RbCuF6 (rubidium copper fluoride) (space group R-3, No. 148), on the lattice of CsCuF6; GGA-PBEsol; elastic constant C44: 3.87 GPa; VRH Poisson's ratio: 0.331; longitudinal wave velocity of the polycrystalline aggregate: 1.759 km/s; transverse acoustic velocity v_T in polycrystalline form: 0.885 km/s; Debye temperature derived from elastic moduli: 115.8 K
ScNbMn4 intermetallic (space group P4/mmm, No. 123); PET-OMat-S (machine-learned potential); elastic constant C44: 69.22 GPa; VRH Poisson's ratio: 0.307; longitudinal wave velocity of the polycrystalline aggregate: 5.849 km/s; transverse acoustic velocity v_T in polycrystalline form: 3.087 km/s; Debye temperature derived from elastic moduli: 429.3 K
Ni2CuSn4 (space group R-3m); MACE-MPA-0 (machine-learned potential); elastic constant C44: 40.14 GPa; VRH Poisson's ratio: 0.309; longitudinal wave velocity of the polycrystalline aggregate: 4.005 km/s; transverse acoustic velocity v_T in polycrystalline form: 2.107 km/s; Debye temperature derived from elastic moduli: 261.1 K
Mg4RhCu2Ag (space group R-3m); SevenNet-0 (machine-learned potential); elastic constant C44: 17.30 GPa; VRH Poisson's ratio: 0.385; longitudinal wave velocity of the polycrystalline aggregate: 4.295 km/s; transverse acoustic velocity v_T in polycrystalline form: 1.861 km/s; Debye temperature derived from elastic moduli: 247.6 K
Co2Al (space group P63/mmc); EAM (force field); elastic constant C44: 23.30 GPa; VRH Poisson's ratio: 0.372; longitudinal wave velocity of the polycrystalline aggregate: 5.603 km/s; transverse acoustic velocity v_T in polycrystalline form: 2.530 km/s; Debye temperature derived from elastic moduli: 365.0 K
GeMn2F6 (space group P-31m); MACE-MPA-0 (machine-learned potential); elastic constant C44: 29.92 GPa; VRH Poisson's ratio: 0.354; longitudinal wave velocity of the polycrystalline aggregate: 5.475 km/s; transverse acoustic velocity v_T in polycrystalline form: 2.606 km/s; Debye temperature derived from elastic moduli: 354.5 K
Co2Pd2Ni intermetallic (space group I4mm, No. 107); PET-OMat-S (machine-learned potential); elastic constant C44: 100.9 GPa; VRH Poisson's ratio: 0.316; longitudinal wave velocity of the polycrystalline aggregate: 5.233 km/s; transverse acoustic velocity v_T in polycrystalline form: 2.713 km/s; Debye temperature derived from elastic moduli: 387.5 K
Ag2CuSnSe4 (silver copper tin selenide) (space group I-4, No. 82); SevenNet-l3i5 (machine-learned potential); elastic constant C44: 16.29 GPa; VRH Poisson's ratio: 0.392; longitudinal wave velocity of the polycrystalline aggregate: 3.417 km/s; transverse acoustic velocity v_T in polycrystalline form: 1.441 km/s; Debye temperature derived from elastic moduli: 162.7 K
BeMg4S5 (beryllium magnesium sulfide) (space group R3m, No. 160); PET-OMat-S (machine-learned potential); elastic constant C44: 16.23 GPa; VRH Poisson's ratio: 0.346; longitudinal wave velocity of the polycrystalline aggregate: 6.434 km/s; transverse acoustic velocity v_T in polycrystalline form: 3.118 km/s; Debye temperature derived from elastic moduli: 376.1 K
MnFe5Al4 (space group P4/mmm); PET-OMat-S (machine-learned potential); elastic constant C44: 140.4 GPa; VRH Poisson's ratio: 0.272; longitudinal wave velocity of the polycrystalline aggregate: 6.859 km/s; transverse acoustic velocity v_T in polycrystalline form: 3.837 km/s; Debye temperature derived from elastic moduli: 561.1 K
Mn4NiIn5 intermetallic (space group P4/mmm, No. 123); PET-OMat-S (machine-learned potential); elastic constant C44: 50.20 GPa; VRH Poisson's ratio: 0.271; longitudinal wave velocity of the polycrystalline aggregate: 3.750 km/s; transverse acoustic velocity v_T in polycrystalline form: 2.103 km/s; Debye temperature derived from elastic moduli: 270.4 K
ThSi2-type yttrium disilicide (space group I41/amd, No. 141); PET-OMat-S (machine-learned potential); elastic constant C44: 21.28 GPa; VRH Poisson's ratio: 0.368; longitudinal wave velocity of the polycrystalline aggregate: 5.229 km/s; transverse acoustic velocity v_T in polycrystalline form: 2.386 km/s; Debye temperature derived from elastic moduli: 298.6 K
Sc2PtCu2 intermetallic (space group I4/mmm, No. 139); MACE-MPA-0 (machine-learned potential); elastic constant C44: 49.22 GPa; VRH Poisson's ratio: 0.341; longitudinal wave velocity of the polycrystalline aggregate: 4.466 km/s; transverse acoustic velocity v_T in polycrystalline form: 2.193 km/s; Debye temperature derived from elastic moduli: 288.3 K
Fe4CoTl5 intermetallic (space group P4/mmm, No. 123); SevenNet-l3i5 (machine-learned potential); elastic constant C44: 37.35 GPa; VRH Poisson's ratio: 0.434
Ti6Ge2Si (space group P-62m, No. 189); PET-MAD-S 1.6 (machine-learned potential); elastic constant C44: 91.52 GPa; VRH Poisson's ratio: 0.248; longitudinal wave velocity of the polycrystalline aggregate: 6.541 km/s; transverse acoustic velocity v_T in polycrystalline form: 3.785 km/s; Debye temperature derived from elastic moduli: 495.0 K
Pb5MgSeTe5 (space group P3m1, No. 156); PET-OMAD-S (machine-learned potential); elastic constant C44: 35.26 GPa; VRH Poisson's ratio: 0.292; longitudinal wave velocity of the polycrystalline aggregate: 2.942 km/s; transverse acoustic velocity v_T in polycrystalline form: 1.595 km/s; Debye temperature derived from elastic moduli: 168.3 K
Sr2IrPt3Al4 intermetallic (space group P-4m2, No. 115); PET-OMAD-S (machine-learned potential); elastic constant C44: 41.95 GPa; VRH Poisson's ratio: 0.341; longitudinal wave velocity of the polycrystalline aggregate: 4.094 km/s; transverse acoustic velocity v_T in polycrystalline form: 2.013 km/s; Debye temperature derived from elastic moduli: 252.1 K
LaAgIn5 intermetallic (space group P4/mmm, No. 123); SevenNet-0 (machine-learned potential); elastic constant C44: 14.60 GPa; VRH Poisson's ratio: 0.375; longitudinal wave velocity of the polycrystalline aggregate: 2.885 km/s; transverse acoustic velocity v_T in polycrystalline form: 1.291 km/s; Debye temperature derived from elastic moduli: 145.7 K
Sr2SnTe3 (strontium tin telluride) (space group P-3m1, No. 164), on the lattice of Ca2SnTe3; MACE-MPA-0 (machine-learned potential); elastic constant C44: 41.83 GPa; VRH Poisson's ratio: 0.288; longitudinal wave velocity of the polycrystalline aggregate: 3.786 km/s; transverse acoustic velocity v_T in polycrystalline form: 2.064 km/s; Debye temperature derived from elastic moduli: 213.4 K
ScTlSe2 (scandium thallium selenide) (space group R-3m, No. 166); PET-OMat-S (machine-learned potential); elastic constant C44: 24.98 GPa; VRH Poisson's ratio: 0.263; longitudinal wave velocity of the polycrystalline aggregate: 3.430 km/s; transverse acoustic velocity v_T in polycrystalline form: 1.945 km/s; Debye temperature derived from elastic moduli: 215.7 K
ZrNiCuSi2 (zirconium nickel copper silicide) (space group I-4m2, No. 119); SevenNet-0 (machine-learned potential); elastic constant C44: 47.90 GPa; VRH Poisson's ratio: 0.372; longitudinal wave velocity of the polycrystalline aggregate: 5.646 km/s; transverse acoustic velocity v_T in polycrystalline form: 2.547 km/s; Debye temperature derived from elastic moduli: 352.9 K
Ti6CuGa2 intermetallic (space group P-62m, No. 189); MACE-MPA-0 (machine-learned potential); elastic constant C44: 58.46 GPa; VRH Poisson's ratio: 0.338; longitudinal wave velocity of the polycrystalline aggregate: 5.433 km/s; transverse acoustic velocity v_T in polycrystalline form: 2.689 km/s; Debye temperature derived from elastic moduli: 355.4 K
NaGaSbH (space group P63mc); SevenNet-l3i5 (machine-learned potential); elastic constant C44: 6.83 GPa; VRH Poisson's ratio: 0.302; longitudinal wave velocity of the polycrystalline aggregate: 2.940 km/s; transverse acoustic velocity v_T in polycrystalline form: 1.567 km/s; Debye temperature derived from elastic moduli: 184.4 K
Hf4Ni3 intermetallic (space group P6/mmm, No. 191), on the lattice of Ta4Ni3; MACE-MPA-0 (machine-learned potential); elastic constant C44: 38.22 GPa; VRH Poisson's ratio: 0.365; longitudinal wave velocity of the polycrystalline aggregate: 4.691 km/s; transverse acoustic velocity v_T in polycrystalline form: 2.161 km/s; Debye temperature derived from elastic moduli: 294.7 K
SnPtO4 (tin platinum oxide) (space group I41md, No. 109); MACE-MPA-0 (machine-learned potential); elastic constant C44: 77.59 GPa; VRH Poisson's ratio: 0.324; longitudinal wave velocity of the polycrystalline aggregate: 5.552 km/s; transverse acoustic velocity v_T in polycrystalline form: 2.835 km/s; Debye temperature derived from elastic moduli: 413.0 K
RbMg4As3 (space group P4/mmm); PET-OMAD-S+D3(BJ) (machine-learned potential); elastic constant C44: 14.35 GPa; VRH Poisson's ratio: 0.221
In2PAs (space group P3m1, No. 156); PET-MAD-S 1.6 (machine-learned potential); elastic constant C44: 22.93 GPa; VRH Poisson's ratio: 0.301; Vickers hardness H_V from an empirical formula: 4.174 GPa; longitudinal wave velocity of the polycrystalline aggregate: 4.346 km/s; transverse acoustic velocity v_T in polycrystalline form: 2.317 km/s; Debye temperature derived from elastic moduli: 256.7 K
Ti2CoCu (space group I4/mmm); PET-OMat-S (machine-learned potential); elastic constant C44: 64.54 GPa; VRH Poisson's ratio: 0.345; longitudinal wave velocity of the polycrystalline aggregate: 5.376 km/s; transverse acoustic velocity v_T in polycrystalline form: 2.613 km/s; Debye temperature derived from elastic moduli: 364.0 K
PtAuAg2 (space group R-3m); EAM (force field); elastic constant C44: 30.09 GPa; VRH Poisson's ratio: 0.377; longitudinal wave velocity of the polycrystalline aggregate: 3.670 km/s; transverse acoustic velocity v_T in polycrystalline form: 1.631 km/s; Debye temperature derived from elastic moduli: 217.1 K
Ru2NiGe2 (ruthenium nickel germanide) (space group I4mm, No. 107); MACE-MPA-0 (machine-learned potential); elastic constant C44: 70.98 GPa; VRH Poisson's ratio: 0.347; longitudinal wave velocity of the polycrystalline aggregate: 5.597 km/s; transverse acoustic velocity v_T in polycrystalline form: 2.711 km/s; Debye temperature derived from elastic moduli: 383.2 K
fcc copper; optB88-vdW; elastic constant C44: 89.85 GPa; VRH Poisson's ratio: 0.338; longitudinal wave velocity of the polycrystalline aggregate: 5.143 km/s; transverse acoustic velocity v_T in polycrystalline form: 2.543 km/s; Debye temperature derived from elastic moduli: 373.4 K; vs observed: C44 75 GPa (cubic, single crystal, 298 K), Poisson's ratio 0.343 (A1 (fcc)), longitudinal speed of sound 4.76 km/s (293 K, ultrasonic), transverse speed of sound 2.33 km/s (293 K, ultrasonic), Debye temperature 315 K (fcc)
CsBrF2 (space group R-3m, No. 166); SevenNet-l3i5 (machine-learned potential) (remark: doubtful: it relaxed to a cell whose proportions differ from the given one's by over 8%); elastic constant C44: 0.81 GPa; VRH Poisson's ratio: 0.393; longitudinal wave velocity of the polycrystalline aggregate: 1.729 km/s; transverse acoustic velocity v_T in polycrystalline form: 0.726 km/s; Debye temperature derived from elastic moduli: 77.17 K